Simulation summary

r2SCAN on r2SCAN+rVV10 geometries run on clean Ge(100)-p(2×2) surface with asymmetric dimers, surface Ge atom (bonded to 3 Ge, and to O of the adsorbate; 3.3 Å below the adsorbate-free surface's top heavy atom) beside reacted O2 (split into 2 × O (on Ge)), at a coverage of 0.78/nm² (remark: other products may be lower) finished: Bader charge of Ge (ground state) = 0.48 e, Bader charge of Ge (with the core hole, counting its charge) = 0.28 e
optB88-vdW//rev-vdW-DF2 run on reaction Ru(cyclo[C(CH2)CHCHCHCH])(MeCp)* → Ru(MeCp)* + cyclo[C(CH2)CHCHCHCH]* on Ru(0001) (remark: the same calculation in rev-vdW-DF2 missed its lab check) finished: activation barrier from the adsorbed reactant = 0.00 eV
PBEsol ΔSCF on r2SCAN+rVV10 geometries run on monoclinic HfO₂(-111) hydroxylated to 2.3 bridged and 2.3 terminal OH groups/nm², C atom (bonded to 2 H, C and Ru, and to Hf of the surface) of intact adsorbed (2,4-dimethylpentadienyl)(ethylcyclopentadienyl)ruthenium, at a coverage of 0.76/nm² (remark: its lab check passed, but had no case like this) finished: core-level C 1s binding energy (from the vacuum level of the adsorbate-free surface, calibrated to one measured line) = 288.97 eV
ωB97M-V//ωB97X-D3(BJ) run on vapor-phase elimination of atomic H from AlHF₂ to give AlF₂ (remark: not checked against measurements) finished: bond dissociation energy at 0 K = 3.70 eV
r2SCAN meta-GGA run on low-density a-InGaZnO₄ model with ρ = 5.24 g·cm⁻³, O atom (bonded to 2 In and 1 Ga; 3.49 Å from the defect) at an O vacancy (charge 0; the missing O was bonded to 2 In and 1 Ga; nearest metals In at 1.7 Å, In at 1.8 Å, Ga at 2.2 Å, Ga at 2.9 Å and In at 3.4 Å) (remark: such values missed their lab check; a learned potential made the glass) finished: quadrupole coupling C_Q of ¹⁷O = 5.02 MHz, field-gradient asymmetry η = 0.27
RPBE on r2SCAN geometries run on orthorhombic titanium disilicide (Fddd), vacancy-assisted platinum migration, occupying the Si lattice site, associated with a missing Si atom, lattice constants in the order c > b > a (remark: the same calculation in r2SCAN missed its lab check; an upper bound) finished: activation energy of diffusion at a fixed vacancy concentration = 0.24 eV
ωB97M-V/SMD//B3LYP-D4 with 12 explicit outer waters plus a DLPNO-CCSD(T) correction found without them run on reaction of [Ga(NH₃)₃(H₂O)₃]³⁺ with NH₃ in water to yield [Ga(NH₃)₄(H₂O)₂]³⁺ and H₂O (remark: the same calculation in ωB97M-V/SMD missed its lab check; the method's mean absolute error on like measurements is 2.3 log units) finished: log10 of the binding constant at 25 °C = 2.7
r2SCAN meta-GGA run on beta-silicon carbide, gallium atom occupying a silicon lattice site (GaSi), most favourable atomic arrangement for each defect charge (remark: not checked against measurements) finished: transition level above valence band (0/-1) = 0.14 eV, pressure coefficient of the transition level's height above the valence band (0/-1) = 1 meV/GPa, pressure coefficient of the transition level's depth below the conduction band (0/-1) = -4 meV/GPa; vs observed: SiC (3C, F-43m): defect level above the valence band = 343 meV (single crystal, for Ga, acceptor, cubic site, photoluminescence)
B2GP-PLYP-D3(BJ)//ωB97X-D3(BJ) run on GeF₂(NH₂)₂ → GeF₂(NH₂) + NH₂ (gas phase) (remark: not checked against measurements) finished: bond dissociation energy at 0 K = 3.82 eV
r2SCAN meta-GGA run on monoclinic ordered Hf₀.₅Zr₀.₅O₂ (Pc), Mnᵢ migration, an ordered alloy, path: the lowest for long-range travel along one line, charge +3 (remark: a rival form or path lies close; the supercell may bias an open shell's anisotropy; not checked against measurements) finished: lowest principal value of the saddle's elastic dipole less the ground state's orientation average (positive if it expands the crystal) = -14.6 eV, middle principal value of the saddle's elastic dipole less the ground state's orientation average (positive if it expands the crystal) = 1.5 eV, highest principal value of the saddle's elastic dipole less the ground state's orientation average (positive if it expands the crystal) = 29.7 eV
DFT (PBEsol) run on ML SnS (SnS structure), under +2% biaxial strain, relaxed from a polar initial structure (remark: not checked against measurements) finished: valence band maximum relative to the vacuum above = -4.644 eV, conduction band minimum relative to the vacuum above = -3.338 eV
PBE0-D3(BJ)//ωB97X-D3(BJ) run on vapor-phase elimination of atomic Cl from BCl₃(OH₂) to give BCl₂(OH₂) (remark: not checked against measurements) finished: bond dissociation energy at 0 K = 4.86 eV
r2SCAN ΔSCF on r2SCAN+rVV10 geometries run on pristine Cu(111), surface Cu atom (bonded to 9 Cu, and to Hf of the adsorbate; 0.2 Å below the adsorbate-free surface's top heavy atom) beside intact adsorbed HfCl4, at a coverage of 1.14/nm² (remark: its lab check passed, but had no case like this) finished: core-level Cu 2p3/2 binding energy (from the Fermi level, calibrated to one measured line) = 933.23 eV, core-level Cu 2p3/2 binding-energy shift (relative to the substrate's own line) = 0.42 eV, initial-state part of the Cu 2p3/2 shift (relative to the substrate's own line) = 0.67 eV, final-state (screening) part of the Cu 2p3/2 shift (relative to the substrate's own line) = -0.25 eV
G0W0 from r2SCAN + r2SCAN relaxation energies run on rutile tin dioxide (P4₂/mnm), nickel atom occupying a tin lattice site (NiSn) (remark: less sure for a partly filled d or f shell; the host's gap may be too narrow; not converged with the cell's size; not checked against measurements) finished: transition level above valence band (0/-1) = 2.12 eV
DFT (PBEsol) run on monoclinic Hf₀.₅Zr₀.₅O₂, space group P21/c, with Ge substituted on 9.38% of the cation sublattice, 0 GPa, Zr₁₅Hf₁₄Ge₃O₆₄ quasirandom supercell, single configuration finished: mean static permittivity (at fixed strain) = 19.4, lowest principal static permittivity (at fixed strain) = 16.5, middle principal static permittivity (at fixed strain) = 19.8, highest principal static permittivity (at fixed strain) = 21.9
r2SCAN + one-dimensional multiphonon theory with HSE06 coupling run on aluminum nitride, nitrogen vacancy (VN), total magnetic moment 1 μB for q = 0 and 0 μB for q = -1 (remark: the spin is unsure; a lower electronic state was found; such values missed their lab check badly, and real capture can be far faster) finished: direct multiphonon capture cross-section at 300 K (electron capture at charge 0) = 2.9e-16 cm²
PBEsol ΔSCF on r2SCAN+rVV10 geometries run on α-cristobalite SiO₂(101) surface with 4.9 single silanol groups per nm², O atom (in Cl2HfO; bonded to Hf; accepting an H bond from O) of the adsorbed product of the step O-HfCl3* + O → O-HfOCl2* + Cl (earlier: HfCl4 binds at O-H and loses Cl as HCl), at a coverage of 0.61/nm² (remark: not checked against measurements; the product may have lower forms; less sure, as electrons probably drifted into a level that the hole pulls down; about the mean of a spin-split line) finished: core-level O 1s binding-energy shift (relative to O bonded to 2 H in gaseous H2O) = -3.27 eV
PBE0-D3(BJ)//ωB97X-D3(BJ) run on gas-phase dissociative electron attachment e⁻ + dmamp → CH2NMe2⁻ + Me2CO, parent molecule: 1-dimethylamino-2-methyl-2-propoxyl radical (remark: not checked against measurements) finished: thermochemical threshold energy at 0 K = 0.29 eV
harmonic transition-state theory on RPBE//rev-vdW-DF2 run on MoO(NH₃)Cl₄(ad) → MoO(NH₃)Cl₃(ad) + Cl(ad) on β-Mo₂N(001) (Mo/N-terminated) finished: log10 of the forward rate constant in s⁻¹ (200 °C) = 0.0, log10 of the forward rate constant in s⁻¹ (300 °C) = 2.1, log10 of the forward rate constant in s⁻¹ (400 °C) = 3.6, log10 of the backward rate constant in s⁻¹ (300 °C, per site at unit coverages) = -17.5
RPBE-D3//r2SCAN+rVV10 run on adsorption structure of NF₃ on bare, non-hydroxylated α-Al₂O₃(0001), coverage 0.73 per nm², reacted: split into NO (with O from the surface, unbound) and 3 × F (on Al), 3 F-N bonds opened (remark: not checked against measurements; other products may be lower) finished: reactive adsorption energy from the gas (negative if exothermic) = -6.79 eV
LAK on r2SCAN geometries run on amorphous In-Ga-Zn-O (In:Ga:Zn = 1:3:6), Zn atom (bonded to 3 O; to 4 O without the defect; 1.78 Å from the defect) at an O vacancy (charge 0; the missing O was bonded to 1 In, 2 Ga and 1 Zn; nearest metals Ga at 1.6 Å, Ga at 1.7 Å, Zn at 1.8 Å, In at 2.8 Å and Ga at 3.2 Å) (remark: such values missed their lab check; a learned potential made the glass) finished: quadrupole coupling C_Q of ⁶⁷Zn = 22.9 MHz
HSE06 hybrid DFT run on tetragonal perovskite barium titanate, zinc in an interstitial position (Znᵢ), Δμi = 0 for all elements, relative to the elemental phases (remark: the perfect host is probably unstable at 0 K; a lower state may be missing; not checked against measurements) finished: formation energy with Fermi level in mid gap = 1.47 eV, most stable charge with Fermi level in mid gap = 2 e, formation energy with Fermi level at valence band top (charge +2) = -1.90 eV
CCSD(T)//ωB97X-D3(BJ) run on vapor-phase elimination of atomic I from GeH₂I to give GeH₂ (remark: not checked against measurements) finished: bond dissociation energy at 0 K = 1.75 eV
HSE06 hybrid DFT run on O vacancy with 2 N in place of 2 O beside it near the interface of amorphous SiO₂ on amorphous InGaZnO₄, 1.3 Å from interface 1 on the amorphous InGaZnO₄ side (remark: one site in one model; the defect moves or rebonds away from this site; a nearby site is lower; a lower state of another sort isn't counted; includes a wider rearrangement of the stack; an unsure charge correction; this method missed its lab check) finished: transition level above valence band of amorphous InGaZnO4 (+4/+3) = 1.34 eV
r2SCAN-D4//ωB97X-D3(BJ) run on gas-phase dissociative electron attachment e⁻ + SiHMe(OEt)2 → SiHMe(OEt) + OEt⁻ (remark: not checked against measurements) finished: thermochemical threshold energy at 0 K = 3.24 eV
r2SCAN meta-GGA run on cubic hafnium nitride (Fm-3m), vacancy-assisted lithium migration, Hf-site substitutional–vacancy pair, vacancy also on the Hf site (remark: this method missed its lab check) finished: activation energy of diffusion at a fixed vacancy concentration = 3.70 eV
r2SCAN+rVV10 on rescaled rev-vdW-DF2 geometries run on C in place of one Si atom 3.4 Å below the Si/Ti-terminated TiSi(210) surface, axes b < c < a (remark: the same calculation in rev-vdW-DF2 missed its lab check on pure metals) finished: substitution energy (C taken from gaseous CH4 minus 2 H2, Si returned to solid Si) = 2.95 eV, segregation energy (from the like site 5.0 Å deep, negative if this site is favored) = -0.20 eV
r2SCAN meta-GGA run on beta-gallium oxide, mercury atom occupying a gallium lattice site (HgGa), gallium site having 6 oxygen neighbours, mean distance 2.00 Å, excess of spin-up over spin-down worth 1 μB at charge 0 and 0 μB at charge -1 (remark: such barriers missed their lab check, and real ones can be far lower) finished: classical capture barrier from the configuration-coordinate curves (electron capture at charge 0) = 0.32 eV, Marcus capture barrier (electron capture at charge 0) = 0.42 eV
r2SCAN meta-GGA run on wurtzite GaN with Ca on 16.7% of the cation sites and Zr on 16.7% of the cation sites, stress-free, one quasi-random Ga32Ca8Zr8N48 cell, single domain (remark: not checked against measurements) finished: piezoelectric constant e33 = 1.37 C/m², piezoelectric constant e31 = -0.59 C/m², piezoelectric constant e15 = -0.28 C/m², piezoelectric constant e31,f of a clamped film = -1.28 C/m²
DFT-LDA run on Zn-Si codoped zincblende AlN with 8.33% and 8.33% of the cations replaced, respectively, 0 GPa, Al₄₀Zn₄Si₄N₄₈ quasirandom supercell, single configuration (remark: the same calculation in HSE06 missed its lab check) finished: computed band gap (counting any defect levels) = 2.1 eV
B2GP-PLYP-D3(BJ)//ωB97X-D3(BJ) run on gas-phase dissociative ionization e⁻ + MeNO2 → CH2NO2⁺ (rearranged) + H + 2 e⁻, parent molecule: nitromethane (remark: this method's mean absolute error is over its lab check's limit) finished: thermochemical threshold energy at 0 K = 13.51 eV
DFT (PBEsol) run on O diffusion along the Σ5 (310)[001] symmetric tilt grain boundary in bcc Mo (remark: the same calculation in r2SCAN missed its lab check) finished: migration barrier of the interstitial O (along [001]) = 0.87 eV, migration barrier of the interstitial O (along [1-30]) = 0.88 eV